First-principles data

Sr₃RhIn₃Sn₂ [P6̄2m]; r²SCAN; density of states N(E) averaged over approximately EF ± 0.2 eV: 0.627 states/eV per atom
NaGaCl₄ [P2₁2₁2₁], K replacing Na, 1 in 4; PBEsol; cell parameter a: 6.199 angstrom; unit cell dimension b: 10.02 angstrom; c-axis length: 10.54 angstrom; mean dopant–neighbour distance over the 6 closest atoms: 3.183 angstrom; volumetric strain based on volume per atom: 4.191 %
Ca₂RhZn₃ [P6₃/mmc], (101̄0) surface, 4.6 Å film; r2SCAN+SOC; density of states N(E) averaged over approximately EF ± 0.2 eV: 0.668 states/eV per atom
Hf2S3Se [Pm], sheet, 1 layer; HSE06+D3; E_vac − E_VBM: 6.63 eV
Zr₂TiTe₆ [C2/m], two-dimensional (2D) nanosheet, 1 layer; r2SCAN+D3(BJ); mean nearest-neighbor separation: 2.837 angstrom; vertical height h between the lowest and highest atoms: 3.608 angstrom; cell parameter a: 3.920 angstrom; unit cell dimension b: 20.37 angstrom
Cd₂HgS₂Se [Imm2]; mBEEF; hole effective mass (harmonic mean over directions): 0.248 m_e
TiTa₂Ru₄Al [R3̄m]; rMS-RPBEl; calculated band gap: 0.00 eV
Sr₃V₂O₈ [C2]; PBEsol; lowest zone-center optical phonon frequency (negative if imaginary): -73.10 cm⁻¹
TaRu₂ [I4₁/amd], (001) surface, 12.0 Å film; HSEsol (remark: doubtful: it includes the strain energy of another functional's geometry); γ_surf: 3.06 J m-2
ordered W₀.₅Mo₀.₅Si [P4mm]; PET-OMat-S (machine-learned potential); elastic constant C44: 195.5 GPa; Poisson's ratio from the Hill-averaged bulk and shear moduli: 0.223; speed of sound (longitudinal, polycrystalline): 6.598 km/s; polycrystalline transverse sound velocity: 3.939 km/s; Debye temperature (elastic): 536.2 K
ZrTi₂Ir [Ama2]; PET-OMat-S (machine-learned potential); ΔHf: -0.52 eV per atom
Cu2SnCl6, sheet; HSE06; calculated maximum bandgap in the neighbourhood of the Fermi energy: 2.876 eV; calculated highest occupied to lowest unoccupied eigenvalue gap: 2.156 eV
ordered Cd₀.₅Zn₀.₅O [R3m], N replacing O (next to 3 Cd and 1 Zn), 1 in 16; HSE06 (remark: doubtful: the run may have ended in a false, metastable or unconverged electronic or spin state); ΔE_sub: 5.12 eV
Al₂CO [I4̄2d], (110) surface, 4.7 Å film; GAM; calculated smallest valence-to-conduction band gap at the same k-point: 0.876 eV
Hf₂Zr₂NbS₁₀ [P3m1], neutral S vacancy (site 1 of 10), 45-atom cell; OFR2; density of states N(E) averaged over approximately EF ± 0.4 eV: 0.352 states/eV per atom
In₃Se₄ [C2/m], (010) surface, 9.9 Å film; r²SCAN; mean nearest-neighbor separation: 2.630 angstrom; distance between the top and bottom atomic planes of the slab: 10.14 angstrom; smallest interatomic separation: 2.451 angstrom
Sc₂Ag₂SnS₆ [C2/m], neutral antisite S on the Ag sublattice, 33-atom cell, from the pure elements; PBEsol (remark: doubtful: this method may have relaxed the cell to another structure than the given one); ΔEf: 1.79 eV
Nb₂Pt₃S₂Se₈ [C2/m]; r2SCAN+D3(BJ); calculated band gap: 0.00 eV
WCu₄ [Pm], neutral O interstitial, 30-atom cell; HSE06; density of states N(E) averaged over approximately EF ± 0.4 eV: 0.350 states/eV per atom
MgY2Pt3Ge4 [P-4m2], neutral Pt-on-Ge antisite (site 2 of 3), 30-atom cell; MS-B86bl; density of states N(E) averaged over approximately EF ± 0.4 eV: 0.425 states/eV per atom
D019 Ti₃In [P6₃/mmc], Zr replacing In, 16.7% Zr; HSE06; density of states N(E) averaged over approximately EF ± 0.4 eV: 0.653 states/eV per atom
FeCo₃Ga₄ [P4/mmm], Al replacing Ga (next to 4 Co and 4 Fe), 12.5% Al; r²SCAN (remark: doubtful: the cells may be in different spin or electronic states, so their differences needn't come from the stated change); cell parameter a: 2.897 angstrom; c-axis length: 11.29 angstrom; mean dopant–neighbour distance over the 8 closest atoms: 2.500 angstrom; volumetric strain based on volume per atom: -1.000 %
Ga₃PSb₂ [R3], neutral O interstitial, 24-atom cell; HSE06; calculated maximum bandgap in the neighbourhood of the Fermi energy: 0.584 eV; calculated highest occupied to lowest unoccupied eigenvalue gap: 0.584 eV
PdAg₂F₅ [C2/c]; BLYP (remark: doubtful: it includes the strain energy of another functional's geometry); ΔHf: -1.29 eV per atom